Computed values

r²SCAN, with faces that a learned potential relaxed and DFT didn't run on Sr3IrO6 (strontium iridium oxide) (P-31c, #163) finished: E_form of a 5 nm particle from MLFF-relaxed slabs not re-relaxed in DFT = -2.149 eV/atom
DFT-r2SCAN run on Ti2W2AlC3 (titanium tungsten aluminum carbide) (P63/mmc, #194), neutral vacant aluminum site finished: change in total cell magnetization due to one vacancy = 0.00 μ_B
r²SCAN+rVV10 run on Li4CuGa2SbS8 (Pmn21, #31), (1 1 0) surface finished: specific surface energy = 0.48 J/m²
derived from HSE06, and from the study of self-trapping (r²SCAN, with the carrier's self-interaction removed), with any spin-orbit correction run on YAgF4 (yttrium silver fluoride) (P3, #143) finished: calculated bandgap with any SOC correction, minus the depth of the hole polaron level = 1.60 eV